{"compound": "MgCd2Te3", "space_group": "Cc", "method": "r2SCAN and r2SCAN+rVV10", "largest Pockels coefficient [pm/V]": 5.15, "largest n3r [pm/V]": 84.4, "largest n3r over the permittivity along the field [pm/V]": 9.16}
{"compound": "CoTi2O5", "space_group": "Cmcm", "method": "r2SCAN+U", "energy above hull [meV/atom]": 0.0, "density [g/cm³]": 4.24}
{"compound": "SrGe6N8", "space_group": "Imm2", "method": "DFT (r2SCAN)", "electronic permittivity": 5.01, "ionic permittivity": 12.8, "refractive index": 2.24, "birefringence": 0.052, "reflectance below the gap": 0.146, "electronic polarisability [Å³ per formula unit]": 27.8}
{"compound": "lithium hexathiohypodiphosphate (Li4P2S6)", "space_group": "P-3m1", "system": "electrons as charge carriers", "method": "r2SCAN + spin-orbit coupling", "Seebeck coefficient at 900 K (doping 1e+18 per cm³) [μV/K]": -717, "Seebeck coefficient at 900 K (doping 1e+19 per cm³) [μV/K]": -519, "Seebeck coefficient at 900 K (doping 1e+20 per cm³) [μV/K]": -323, "Seebeck coefficient at 900 K (doping 1e+21 per cm³) [μV/K]": -138}